Simulation summary

Within r²SCAN ΔSCF, a Ga atom (neighbours O at 1.82, 1.84, 1.88, 2.01 and 2.28 Å; nearest metal Zn at 2.87 Å) in InGaZnO4 in the amorphous state (undefected host, quenched structure no. 2) (remark: not checked against measurements; a learned potential made the glass) is found to have a Ga 2p BE shift vs. mean Ga BE of the defect-free film of 0.09 eV.